Computed values

| Crystal | System | Functional | Remark | Average Te bond length [angstrom] | ECoN(Te) | Average Ti bond length [angstrom] | ECoN(Ti) |
|---|---|---|---|---|---|---|---|
| anatase TiO2 with 3 Te for Ti in 8 formula units | one quasi-random cell, stress-free, space group P1 | r²SCAN+rVV10 | not checked against measurements; the anatase cell is partly reconstructed | 1.965 | 3.5 | 1.900 | 4.8 |